DFT results

the gas-phase ion-pair formation e⁻ + WCpH → WCp⁺ + H⁻ + e⁻ was studied in PBE0-D3(BJ)//ωB97X-D3(BJ) (remark: not checked against measurements; a ground state's spin is unsure), where its thermochemical threshold energy at 0 K equals 9.07 eV.
Within PBEsol on r2SCAN+rVV10 geometries, a substrate-free ZrO2 film 8 cation layers thick, cut parallel to the (100) plane of the tetragonal P42/nmc crystal (top and bottom surfaces each with 1 HCl added per 37 Å², Miller indices of the 3.6 × 3.6 × 5.2 Å cell) (remark: not checked against measurements; rough, as the bare film leaves this phase) is found to have an energy change from the bare film (per HCl taken up, negative if favorable) of -1.626 eV.
An In_Zr center in ZrHfO4 [P2_1, No. 4] (ordered alloy) was studied in HSE (remark: not checked against measurements), where its highest stable charge equals 1 e and its lowest stable charge equals -1 e.
Within r2SCAN+rVV10, polar orthorhombic (Pca21) HfO2 with Sc on 6.25% of the cation sites and compensating vacancies on 1.56% of the O sites ((001) film at +1% biaxial strain, one quasi-random Hf30Sc2O63 cell) (remark: not checked against measurements) is found to have a computed band gap (counting any defect levels) of 3.9 eV.